| compound | symmetry | system | method | remark | result |
|---|---|---|---|---|---|
| BN | F$\bar{4}$3m, cubic | in shear on (111) along [-1-12], other stresses relaxed | r²SCAN | - | length of the most stretched B–N bond at 17.5% shear strain 1.609 Å; length of the most stretched B–N bond at 21% shear strain 1.639 Å; length of the most stretched B–N bond at 23.2% shear strain 1.679 Å; length of the most stretched B–N bond at 24% shear strain 1.702 Å; length of the most stretched B–N bond at 24.5% shear strain 1.717 Å; length of the most stretched B–N bond at 24.9% shear strain 1.760 Å |
| amorphous Al$_2$O$_3$ with 7.2 OH/nm² | - | reaction [C5H7O2]* + Mo(PhEt)2 → [C5H7O2]Mo(PhEt)* + PhEt (Mo(PhEt)2 = bis(ethylbenzene)molybdenum) at a full inhibitor layer of acetylacetone (enol) (bound by Hacac + OH* → C5H7O2* + H2O; 3.6 per nm²), less one molecule per cell,, 1.11 nm² cell, gas at 10 Pa | transition-state theory on rev-vdW-DF2//r²SCAN+rVV10 | not checked against measurements; one patch of a glass that a learned potential made; the slab has a lower form; with estimated vibrations | E$_a$,des of the gaseous product at 250 °C (Arrhenius) 0.51 eV; log10 of the desorption rate constant of the gaseous product in s⁻¹ at 250 °C 11.8 |
| Al2Y | Fd-3m | r2SCAN structure | HSE06 + Boltzmann transport with a constant mean free path | the same calculation in r2SCAN missed its lab check | ordinary R$_H$ (295 K, B → 0) 2.53 ×10⁻¹⁰ m³/C |
| Ru(0001), with a full layer of H in fcc hollows | - | O atom (in C3H2CoNO4; bonded to C; one of 3 alike) of reacted Co(CO)3(NO) (turned into C3HCoNO4 (with H from the slab, on H and Ru)), coverage 0.99 per nm² | PBEsol ΔSCF on r²SCAN+rVV10 geometries | not checked against measurements; other products may be lower; a charge-transfer final state, so the main line may lie higher | O 1s core-level shift (CLS) from O bound to C in gas-phase Co(CO)$_3$(NO) after conversion to the vacuum scale by adding the adsorbate-free surface's work function -1.94 eV |
| amorphous SiO$_2$ with one OH group per six Si atoms (Si$_{36}$O$_{75}$H$_6$ model) | - | reaction Si-O + NH3 → Si-NH2 + H-O of one molecule with one Si-O bond, at one 1.61 Å bond picked as typical, with the attacked Si bonded to 4 O, and the leaving O to 2 Si at an angle of 156° to the bond | r²SCAN+rVV10 | barely checked against measurements; the glass is a bond-switching model; probably about 0.2 eV too low, to judge by coupled cluster on molecules | barrier height ΔE‡ relative to the infinitely separated molecule and glass 1.48 eV; reaction barrier measured from the molecule's most stable state beside the bond 1.84 eV |
| single gas-phase pair of neutral Se and Bi atoms | - | lowest electronic state found, classical scattering by the repulsive part of the potential, by centre-of-mass energy | scalar-relativistic Hartree-Fock | not checked against measurements | momentum-transport cross section for collisions at 100 eV 5.39 Å²; momentum-transport cross section for collisions at 300 eV 3.43 Å²; momentum-transport cross section for collisions at 1000 eV 1.95 Å²; momentum-transport cross section for collisions at 3000 eV 1.06 Å² |
| a Si vacancy near the interface of HfO2 on Si(001) | - | 0.3 Å into the Si from interface 1, the upper (001) face of Si against HfO2, at a site bonded to 2 O + 2 Si | HSE | one site in one model | spin-only total magnetic moment of the supercell, charge state -3 1 μ_B; minimum O–O distance across the vacancy (q = -3) 2.66 Å; max. Hirshfeld spin per atom (Si, q = -3) 0.29 μ_B |
| GaS (monolayer, freestanding) with OH in place of one sulfur atom | - | - | r²SCAN+rVV10 | not checked against measurements | formation energy when neutral (from O2 gas, H2 gas and α-S) -0.22 eV |
| tetragonal (P42/nmc) ZrO2 | - | clamped to the polar phase's (111) plane at -2% biaxial strain, in its own lowest orientation | r²SCAN+rVV10 | not checked against measurements | minimum pseudocubic lattice parameter 5.062 Å; intermediate pseudocubic lattice constant 5.064 Å; long-axis lattice parameter of the pseudocubic cell 5.206 Å |
| gaseous Al(CH3CH(CH3)O)I2 | - | - | PBE0-D3(BJ) | - | center-to-ligand Al-O distance 1.669 Å; shortest center-to-ligand Al-I bond length 2.446 Å; maximum Al-I bond length (center to ligand) 2.46 Å; IAO atomic charge at the Al center 0.82 e; Bader partial charge on the central aluminum atom 2.30 e |
| amorphous SiOCN with 11% H (modelled as Si40O40N18C10H14) | - | reaction Si-N + NH3 → Si-NH2 + H-N of one molecule with one Si-N bond, at one 1.8 Å bond picked for a low transition state, with the attacked Si bonded to 1 O, 2 N and 1 C, and the leaving N to 3 Si at angles of 111° and 131° to the bond | transition-state theory on r²SCAN+rVV10 | not checked against measurements; the glass is a bond-switching model; other bonds change too; may be several orders of magnitude too high; rough, as the saddle's unstable mode wasn't resolved; no tunnelling or back reaction | base-10 logarithm of the per-bond reaction rate in s⁻¹ under equilibrium with the gas phase (p = 1 bar, T = 25 °C) -3.2 |
| α-cristobalite SiO$_2$(101) at a single-silanol coverage of 4.9 groups/nm² | - | etch step (*NH)(*O)2SiF + HF(g) → (*NH)(*O)SiF2 + *OH (HF breaking the Si-O back bond; NH in place of one of the site's O neighbours), 1.63 nm² cell | transition-state theory on rev-vdW-DF2//r²SCAN+rVV10 | r2SCAN+rVV10 missed its lab check on barriers | log10(r/s⁻¹) for barrier crossing per vacant site from the gas at 1 Torr and 25 °C -11.6; log10(r/s⁻¹) for barrier crossing per vacant site from the gas at 1 Torr and 250 °C -5.7; log10(r/s⁻¹) for barrier crossing per vacant site from the gas at 1 Torr and 600 °C -2.5; common logarithm of the rate coefficient in s⁻¹ for crossing the barrier from the adsorbed state at 25 °C -11.6; common logarithm of the rate coefficient in s⁻¹ for crossing the barrier from the adsorbed state at 250 °C -1.5; common logarithm of the rate coefficient in s⁻¹ for crossing the barrier from the adsorbed state at 600 °C 3.9 |
| cleavage of the In–P bond by HBr in water for the In(OH)$_2$(H$_2$O)-PH$_2$ cluster model of InP | - | 3 further explicit waters, etchant at 1 mol/L, its parts already together, a path on which the metal first binds the new group | r²SCAN-D4/SMD//B3LYP-D4 | this method missed its lab check; a lower path may exist; the metal has fewer neighbors than in many solids, so may react far more easily than its film; the metal may hold too few waters; ωB97M-V's barriers on metals are below measured ones | Gibbs energy of activation at 25 °C taken as the largest increase from the reactants or any preceding minimum 117.6 kJ mol⁻¹; lg(k/s⁻¹) per bond from Eyring theory at 25 °C and c(preassociated etchant) = 1 mol/L -7.8 |
| an N dangling bond (backed by two Si) with S in place of the N near the interface of SiO2 on Si3N4 | - | 6.0 Å into the amorphous Si3N4 from interface 2 | r²SCAN | one site in one model; not checked against measurements | passivation reaction energy (negative if exothermic) exchanging atoms with orthorhombic S8 and N2 molecules (Fermi level at mid-gap of amorphous Si3N4) 0.32 eV |
| Al$_2$Cu | I4/mcm, tetragonal | W substituting for Al | r²SCAN | - | point-defect relaxation volume from a 192-site supercell calculation -2.5 Å³; shortest defect–Al distance 2.57 Å; off-center displacement of the W defect atom 0.30 Å; QTAIM charge of the W defect atom -0.97 e |
| 4H-SiC | P6$_3$mc, hexagonal | interstitial H atom paired with an interstitial H atom, 4H polytype, charge -1, spin 1/2, about C1 symmetry, nucleus: H with 3 Si at 1.90 to 1.97 Å and 3 C at 2.00 to 2.12 Å, part of the defect and with the most spin | PBEsol on HSE06 geometries | this charge is never the stable one | isotropic hyperfine constant a of the ¹H nucleus 802 MHz; electron–nuclear dipolar coupling A$_{dip}$ of ¹H (A∥ = A$_{iso}$ + 2A_dip) -0.58 MHz; spin density integrated over the atom's Voronoi cell 0.383 electrons |
| Ti at the Σ5 CSL twist boundary on the (001) plane of fcc Rh | - | substituting for Rh, 1.38 solute atoms per nm² | LAK + Landauer transport | the same calculation in r2SCAN missed its lab check on pure metals' clean boundaries; may not be converged | ΔRA relative to the clean boundary 0.046 fΩ m²; specific resistance 0.421 fΩ m²; mean electron reflectance 50.3 %; Landauer conductance divided by cross-sectional area 1.193 ×10¹⁵ S/m² |
| β-Si$_3$N$_4$ | P6$_3$/m, hexagonal | N vacancy defect, charge -2, spin 1/2, on the N site with 3 Si at a mean 1.74 Å, about Cs symmetry, nucleus: Si with 4 N at 1.71 to 1.75 Å, 5.19 Å from the atom with the most spin, mean of 2 alike | PBEsol on HSE06 geometries | the isotropic part lacks core polarization | isotropic ²⁹Si hyperfine parameter A$_{iso}$ -62.7 MHz; anisotropic ²⁹Si hyperfine constant b (A∥ = a + 2b) -2.50 MHz |
| (CH$_3$)$_3$CN on the Si-terminated (110) surface of Mo$_5$Si$_3$ | - | - | rev-vdW-DF2 | - | net QTAIM charge on the adsorbate -1.16 e; ΔΦ upon adsorption (1 adsorbate per 1.01 nm²) -0.57 eV; ω$_{max}$ of the adsorbate (harmonic) 3012 cm-1 |
| single gas-phase pair of neutral Ru and W atoms | - | lowest electronic state found, positive if the W end is positive | scalar-relativistic r²SCAN | - | dipole moment at a separation of 0.8 Å -0.01 D; dipole moment at a separation of 0.9 Å 0.21 D; dipole moment at a separation of 1 Å 0.25 D; dipole moment at a separation of 1.1 Å 0.17 D; dipole moment at a separation of 1.2 Å -0.09 D; dipole moment at a separation of 1.3 Å -0.19 D |
| a-InGaZnO (In:Ga:Zn = 5:1:6) | - | In atom (bonded to 6 O; 3.09 Å from the defect) at interstitial H (charge +1; as a hydroxyl; nearest metals Zn at 2.5 Å, In at 2.5 Å, Ga at 2.6 Å, Zn at 2.7 Å and Zn at 3.0 Å) | LAK on r²SCAN geometries | such values missed their lab check, which had only other elements; a learned potential made the glass; includes a lasting rearrangement of the glass | quadrupole coupling constant C_Q of ¹¹⁵In 212 MHz |
| Si(001)-(2×1):H surface, apart from the reacting sites | - | reaction SiH3* + H* → SiH2* + H2(g) (elimination from an adsorbed fragment; the group's H leaves with the other site's H, and its Si atom bonds to that site) at neighbouring atoms of two dimers in one row (Ge-SiH3 and Ge-H), 2.36 nm² cell | rev-vdW-DF2//r²SCAN+rVV10 | not checked against measurements | reaction energy to the separated products 0.90 eV; reaction energy ΔE before by-product desorption, products adsorbed 0.84 eV; desorption energy of the gas-phase product 0.06 eV |
| [Fe(CN)$_4$(H$_2$O)$_2$]²⁻ dissolved in water | - | octahedral, singlet, ligand bound by 4 C; ligand, in any protonation state: cyanide | ωB97M-V/SMD//B3LYP-D4 with no outer waters | a species may have a lower form | ε$_{HOMO}$ -8.335 eV; lowest virtual orbital energy ε$_L$ (possibly a diffuse state) 0.924 eV; ΔE$_{solv}$ (continuum model) -801.1 kJ mol⁻¹; dipole moment μ about the centre of mass 16.82 D |
| gas-phase dissociative ionization e⁻ + AlMe(SiH3) → AlMe⁺ + SiH3 + 2 e⁻ | - | - | PBE0-D3(BJ)//ωB97X-D3(BJ) | not checked against measurements | reaction threshold energy from thermochemistry at 0 K 9.24 eV |